First-principles data

- GaF3(01-12) with a single GaF3 unit added, reaction Ga* + 3 F* + 2 SiBr4(g) → GaFBr2(g) + 2 SiFBr3(g) at the added Ga atom (originally bonded to 6 F), 2.01 nm² cell: HSE06-D3(BJ)//r2SCAN+rVV10 (remark: r2SCAN+rVV10 missed its lab check on which materials etch) overall reaction energy per atom removed 0.45 eV
- gas-phase ligand exchange WOF4 + HN(CH3)2 → WO(N(CH3)2)F3 + HF: r2SCAN-D4//ωB97X-D3(BJ) (remark: the same calculation in ωB97M-V missed its lab check on activation energies; the saddle lies below the separated products) activation enthalpy at 298 K (from separated reactants, singlet path) 20.8 kJ/mol
- near-interface Si dangling bond with two O and one Si back-bonds at SiO2 on Si(111), 1.4 Å into the amorphous SiO2 from interface 1, total charge 0, reaction: Si-H + HF → Si-F + H2: RPBE (remark: one path at one site in one model; the products have a lower arrangement; not checked against measurements) reverse barrier 1.75 eV, reaction energy (final less initial state) -0.78 eV
- P_Se-substituted γ-InSe (R3m) at an P fraction of 6.25% on the Se site, 1.1×10²¹ cm⁻³, bulk layered crystal, periodic array of neutral dopants, site beside 3 In (in its layer's lower half, along z), at the undoped r2SCAN+rVV10 lattice, site symmetry 3m, no spin-orbit coupling: HSE06 on r2SCAN+rVV10 geometries (remark: this method missed its lab check; another form is close in energy, and other methods may prefer it) rise of the absorption edge 0.586 eV
- a-In-Ga-Zn-O (In:Ga:Zn = 2:2:1) containing an H_i defect, 168-atom sample no. 8: DD-PBE0 + transition-state theory with r2SCAN prefactors (remark: a learned potential made the glass; the activation energy is too high, to judge by measurements) log10 of the defect's diffusivity in cm²/s (charge +1, at 100 °C) -15.3, log10 of the defect's diffusivity in cm²/s (charge +1, at 200 °C) -12.4, log10 of the defect's diffusivity in cm²/s (charge +1, at 300 °C) -10.5, log10 of the defect's diffusivity in cm²/s (charge +1, at 400 °C) -9.2
- 1T-HfS2 (P-3m1), interstitial Ti: r2SCAN+rVV10 with HSE06 band edges (remark: a lower state may be missing; less sure for a partly filled d or f shell) transition level above valence band (+2/+1) 1.47 eV, transition level below conduction band (+2/+1) 0.39 eV
- BeCu (Pm-3m, No. 221), (100) cleavage: r2SCAN (remark: this method missed its lab check; leaves out plastic flow and lattice trapping) Griffith mode-I fracture toughness (lowest over the crack front's directions) 0.91 MPa m^0.5, Griffith mode-I fracture toughness (highest over the crack front's directions) 0.97 MPa m^0.5
- SiF2I2(ads) on HfSi(210) (Si-term., b < c < a): optB88-vdW//rev-vdW-DF2 (remark: the same calculation in rev-vdW-DF2 missed its lab check; an adsorbate has partly split) adsorption energy (negative if bound) -2.09 eV, formation energy (against HF(g), SiH4(g), HI(g) and H2(g)) -5.99 eV
- LaCl3(10-10) facet, reaction La(N2H4)* + N2H4(g) → La(N2H4)2* at a top La atom (originally bonded to 8 Cl), 1.96 nm² cell: r2SCAN+rVV10 (remark: not checked against measurements; a state may be metastable) reaction energy of the ligand's uptake -0.83 eV
- Si2N2O/Si(001) interface with a nearby oxygen vacancy, 4.0 Å into the amorphous Si2N2O from interface 1, at a site bonded to 2 Si: r2SCAN (remark: one site in one model; the same calculation in HSE06 missed its lab check) effective correlation energy U (charge +1) -1.37 eV
- dried amorphous SiO2, with strained, exposed Si and 1.4 free OH per nm², reaction O-H* + Si2Cl6 → O-Si(SiCl3)Cl2* + HCl (first ligand exchange; SiCl3 = trichlorosilyl), 1.45 nm² cell: HSE06-D3(BJ)//r2SCAN+rVV10 with a ωB97M-V cluster correction (remark: r2SCAN+rVV10 missed its lab check on barriers; includes a rearrangement after desorption; may bind too strongly, as part of the slab is held; one patch of a glass that a learned potential made) overall barrier (largest rise from any state to a later one, desorption included) 0.97 eV
- Zr(NEtMe)4 adsorbed on fluorinated rutile SnO2(110), with 4.7 terminal F and 4.7 bridging F per nm², coverage 0.58 per nm², intact: RPBE-D3//r2SCAN+rVV10 (remark: not checked against measurements; a lower structure may have been missed; depends on the slab's thickness; at best metastable, as a reacted form is lower in r2SCAN+rVV10) adsorption energy (negative if bound) -3.23 eV
- gaseous Hmmp, name: 1-methoxy-2-methyl-2-propanol: binary-encounter-Bethe (BEB) theory on G0W0 levels//ωB97X-D3(BJ) (remark: this method missed its lab check) peak total electron-impact ionization cross section 17.8 Å²
- amorphous InGaZnO4 with a surface OH density of 6.9 nm⁻², adsorbed product of the step O-TiCl3* + H2O → O-TiCl2(OH)* + HCl (earlier: TiCl4 binds at O-H and loses Cl as HCl), coverage 0.86 per nm²: r2SCAN on r2SCAN+rVV10 geometries (remark: one small patch, and a learned potential made the glass; the surface is metastable, as it has a lower form; the product may have lower forms) shift of the vacuum level by the adsorbate (relative to the adsorbate-free surface) 0.50 eV
- anatase TiO2 co-doped with 1 Ga and 1 V on Ti sites per 16 formula units, lowest arrangement found, stress-free, space group P1: r2SCAN+rVV10 (remark: not checked against measurements) shortest lattice constant 3.762 Å, middle lattice constant 3.776 Å, longest lattice constant 9.521 Å, volume per formula unit 33.82 Å³, largest displacement from an ideal site 0.20 Å
- initially bare Pd(111), after adsorbing 7.6 O per nm², 0.79 nm² cell: rev-vdW-DF2//r2SCAN+rVV10 (remark: a rebuilt layer, which a real surface needn't reach; its electronic state is in doubt; r2SCAN+rVV10 missed its lab check on level shifts; r2SCAN+rVV10's magnetism here may be an artefact) work function 6.19 eV, change in work function from the unmodified surface 0.69 eV
- HfZrO4 (Pc), Rh on Hf's site, net spin 1 μB at charge -2 and 0 μB at charge -3, in a metastable form at charge -2: DD-r2SCAN (remark: such values missed their lab check) vertical emission energy if radiative (electron capture at charge -2) 1.00 eV, vertical photoionization energy (electron release from charge -3) 3.40 eV
- Ru(0001), with a quarter layer of O in hcp hollows (2×2), band of the antisymmetric deformation of CH3 bonded to Ru (mixed with the antisymmetric deformation of CH3 bonded to In; 2 modes per cell) at the reacting site after the step InMe3 → InMe2* + Me*, 1.0 nm² cell: r2SCAN+rVV10 (remark: such values missed their lab check in r2SCAN+rVV10; the product may have lower forms) harmonic wavenumber (intensity-weighted mean) 1426 cm-1, harmonic wavenumber with D in place of H 1034 cm-1
- dissociation of adsorbed Mo((CH3)3CN)2(N(CH3)2)2 into Mo((CH3)3CN)(N(CH3)2)2 and (CH3)3CN, both adsorbed, on molybdenum (321) precovered by 5.4 Si atoms per square nanometre, 1.67 nm² cell: RPBE//rev-vdW-DF2 (remark: the reactant is unbound in this method, so this means little) activation barrier from the adsorbed reactant 0.48 eV
- β-Si3N4(0001) with 6.0 NH2/nm² and 6.0 NH/nm², band of the bend of CH bonded to two C and Ru (mixed with the C-C stretch of CH2 bonded to two C; the 7th highest in wavenumber of 7 such; 3 modes per cell) at the reacting site after the step Ru(chd)(CO)3 → Ru(chd)(CO)2* + CO (chd = 1,3-cyclohexadiene), 1.5 nm² cell: r2SCAN+rVV10 (remark: such values missed their lab check in r2SCAN+rVV10; the product may have lower forms) harmonic wavenumber of the band's lowest mode 821 cm-1, harmonic wavenumber of the band's highest mode 865 cm-1
- interstitial F at the coincidence interface of C54 TiSi2(001) with N-terminated TiN(111), one solute atom per 1.38 nm², matched at 7:19 surface cells, rotated by 4.2°, TiN strained by -3.1% and -3.6%, with a the shortest axis and c the longest: PBEsol (remark: the same calculation in r2SCAN missed its lab check; an idealized interface, with no sites tried inside the TiN; on the faces it's nearly two separate defects; the fracture surfaces are metastable; may depend strongly on the coverage; the conductor would break within itself first) Rice-Wang change in the work of separation per solute atom (negative if embrittling) (solute on the TiSi2 fracture surface) -2.61 eV
- H-terminated Si0.5Ge0.5(100)-(2×1) (one H per dimer atom), band of the bend of GeH bonded to three Si (2 modes per cell) at the reacting site before the step Si-H* + Hf(NEtMe)4 → Si-Hf(NEtMe)3* + HNEtMe, 1.2 nm² cell: r2SCAN+rVV10 (remark: one random arrangement of the alloy) harmonic wavenumber (intensity-weighted mean) 568 cm-1, harmonic wavenumber with D in place of H 406 cm-1
- amorphous In-Ga-Zn oxide (In:Ga:Zn = 1:4:1), Ga atom (bonded to 4 O; 3.33 Å from the defect) at an O vacancy holding two H (charge 0; as two H on metals; the missing O was bonded to 3 Ga and 1 Zn; nearest metals Ga at 1.7 Å, Ga at 2.0 Å, Ga at 2.4 Å, Zn at 2.7 Å and Ga at 3.5 Å): LAK on r2SCAN geometries (remark: such values missed their lab check; a learned potential made the glass) quadrupole coupling C_Q of ⁷¹Ga 10.8 MHz
- gaseous Al(OAc), name: (acetato)aluminium: binary-encounter-Bethe (BEB) theory on G0W0 levels//ωB97X-D3(BJ) (remark: not checked against measurements) electron energy at the peak of the ionization cross section 76 eV
- H interstitial in amorphous Sn-Zn-O (Sn:Zn = 1:1), charge +1, as a hydroxyl whose O is bonded to Zn at 2.05 Å, Zn at 2.12 Å, Sn at 2.21 Å, with the next O 1.7 Å from H: r2SCAN (remark: a learned potential made the glass; this method's wavenumbers just missed their lab check) harmonic O-H stretch wavenumber 3193 cm-1, O-H bond length 0.992 Å, Bader charge of H 0.61 e
- O2Ru (P42/mnm, No. 136), (110) cleavage, rutile-type structure, cut between atomic planes 0.70 Å apart, with O outermost on both sides: RPBE on rescaled r2SCAN geometries (remark: not checked against measurements; alternating moments, which are left out, would lower it) rigid work of separation (both faces together, unrelaxed) 2.25 J/m², peak traction (in rigid separation, estimated at r2SCAN's peak opening) 23.0 GPa
- isolated Ag(ads) on biaxially strained Rh(111) (ε = −1.5%, compressive): transition-state theory on r2SCAN+rVV10 with PBEsol's prefactor (remark: not checked against measurements; the slab's magnetism may be an artefact) rate per path of hopping in the easiest direction (25 °C) 5.7e+10 s⁻¹
- zinc-blende GaP (F-43m), N on P's site next to O on P's site, charge +1, Cs symmetry, atom: the defect's N, with 4 Ga as neighbours: r2SCAN single-atom (Einstein) wavenumber (stiffest axis, with all other atoms held) 531 cm-1, single-atom (Einstein) wavenumber (middle axis, with all other atoms held) 449 cm-1, single-atom (Einstein) wavenumber (softest axis, with all other atoms held) 418 cm-1
- tetragonal GeO2, technetium incorporated on the germanium sublattice, charge 0, spin 3/2, about D2h symmetry, nucleus: O with 2 Ge at 1.86 to 1.89 Å and 1 Tc at 1.97 Å, 1.97 Å from the atom with the most spin, mean of 4 alike: r2SCAN on HSE06 geometries quadrupole coupling eQVzz/h of ¹⁷O 6.55 MHz, net spin on the atom (in its Voronoi cell) 0.099 electrons
- MgSe2Zn (P-4m2, No. 115), boron incorporated on the zinc sublattice, an ordered alloy: r2SCAN+rVV10 with HSE06 band edges (remark: a charge may not be stable; the host's gap may be too narrow; this method missed its lab check) transition level above valence band (+1/-1) 2.76 eV, transition level below conduction band (+1/-1) 0.18 eV
- NbSi2 (P6222, No. 180), freestanding 0.78-nm-thick (10-11)-oriented thin film, 20 atomic layers, both faces Si-terminated and cut 0.67 Å above the next Si layer, 300 K, current along [11-2-3]: r2SCAN (remark: not checked against measurements; partly reconstructed from the ideal cut) ballistic conductance per width (Fermi level shifted by -0.2 eV) 2.02 G₀/nm, ballistic conductance per width (Fermi level shifted by -0.1 eV) 1.33 G₀/nm, ballistic conductance per width (Fermi level shifted by +0.1 eV) 2.10 G₀/nm, ballistic conductance per width (Fermi level shifted by +0.2 eV) 2.57 G₀/nm
- a-Ga-Zn-O (cation ratio Ga:Zn = 1:2), Zn atom (bonded to 5 O; to 4 O without the defect; 3.97 Å from the defect) at an O vacancy (charge 0; the missing O was bonded to 1 Ga and 3 Zn; nearest metals Ga at 1.4 Å, Zn at 1.6 Å, Zn at 2.2 Å, Zn at 2.3 Å and Zn at 3.2 Å): LAK on r2SCAN geometries (remark: such values missed their lab check; a learned potential made the glass) quadrupole coupling C_Q of ⁶⁷Zn 14.5 MHz